First-principles data

PBEsol run on orthorhombic Ga4AlN2As3 in Imm2 finished: min. optical phonon freq. at Γ (imag. as negative) = 56.09 cm⁻¹